{"compound": "Zr3Co (021) surface", "space_group": "Cmcm", "system": "top layer Zr, then ZrCo", "method": "r2SCAN meta-GGA", "workfunction [eV]": 3.19}
{"compound": "A15 Cr3Si (100) surface", "system": "top layer Cr, then Cr2Si", "method": "r2SCAN meta-GGA", "workfunction [eV]": 3.50, "experiment": "Cr3Si (phase not stated): work function = 3.23 eV (1400 K, thermionic emission)"}
{"compound": "ErRh2Si2 (001) surface", "space_group": "I4/mmm", "system": "top layer half a layer of Er, then Si", "method": "r2SCAN meta-GGA", "workfunction [eV]": 2.94}
{"compound": "D023 TiAl3", "space_group": "I4/mmm", "system": "(101) surface, ending in half a plane of Al over Al, Al and Ti", "method": "r2SCAN meta-GGA", "workfunction [eV]": 4.47}
{"compound": "Au2In", "space_group": "I4/mmm", "system": "(101) surface, ending in half a plane of In over Au", "method": "r2SCAN meta-GGA", "workfunction [eV]": 4.77}
{"compound": "FeV2S4 (20-1) surface", "space_group": "C2/m", "system": "top layer S, then VS", "method": "r2SCAN meta-GGA", "workfunction [eV]": 5.06}
{"compound": "Mo4Co2C", "space_group": "Fd-3m", "system": "(100) surface, ending in Mo2C2 over 2 Co", "method": "r2SCAN meta-GGA", "workfunction [eV]": 4.24}
{"compound": "FeCoSn4 (101) surface", "space_group": "I422", "system": "top layer half a layer of Sn, then Fe", "method": "r2SCAN meta-GGA", "workfunction [eV]": 4.21}
{"compound": "hexagonal ErSi2 (10-11) surface", "system": "top layer Si, then Er", "method": "r2SCAN meta-GGA", "workfunction [eV]": 4.13}
{"compound": "CaYAu2Ga4 (100) surface", "space_group": "Amm2", "system": "top layer CaAu, then Ga", "method": "r2SCAN meta-GGA", "workfunction [eV]": 2.80}
{"compound": "LaRh6Ge4", "space_group": "P-6m2", "system": "(0001) surface, ending in Rh3Ge3 over LaRh3Ge", "method": "r2SCAN meta-GGA", "workfunction [eV]": 4.82}
{"compound": "BaAgSn3 (101) surface", "space_group": "I4mm", "system": "top layer Sn, then Ag", "method": "r2SCAN meta-GGA", "workfunction [eV]": 4.33}
{"compound": "Ba3LaPt2O9", "space_group": "C2/c", "system": "(100) surface, ending in 2 O over O", "method": "r2SCAN meta-GGA", "workfunction [eV]": 4.71}
{"compound": "Ba3Sc2HfO9 (10-10) surface", "space_group": "P-3m1", "system": "top layer half a layer of O, then BaScO, 2 O and BaHfO", "method": "r2SCAN meta-GGA", "workfunction [eV]": 5.20}
{"compound": "MoP4 (001) surface", "space_group": "C2/c", "system": "top layer 2 P, then Mo", "method": "r2SCAN meta-GGA", "workfunction [eV]": 4.91}
{"compound": "Cu2AuGa (001) surface", "space_group": "Pmmn", "system": "top layer Au, then Ga", "method": "r2SCAN meta-GGA", "workfunction [eV]": 4.65}